r²SCAN predicts that Ag and Cu on each other's sites in AgCuIn2S4 (I-4) (charge: 0) has an energy to exchange two nearby atoms of 0.04 eV.
r²SCAN predicts that the Ge–Ni exchange defect in CaNi2Ge2 (I4/mmm) (charge: 0) has an energy to exchange two nearby atoms of 1.70 eV.
r²SCAN gives the Si–W exchange defect in W5Si3 (I4/mcm) (charge: 0) an energy to exchange two nearby atoms of 2.07 eV.
r²SCAN predicts that the N–Nb exchange defect in Nb4N5 (I4/m) (charge: 0) (remark: ends as another defect, in which an exchanged atom lies far from the site that it was given) has an energy to exchange two nearby atoms of 6.25 eV.